Calculated properties

With r2SCAN, we obtain for the (115) surface plane of Cu₁₉Ge (P4/mmm) an E_surf of 1.45 J/m^2.
Calculations on the (201̄) surface plane of O₅Sc₂Sr₂ (C2/m) with r2SCAN (remark: perhaps lowered by a distortion) yield an E_surf of 0.89 J/m^2.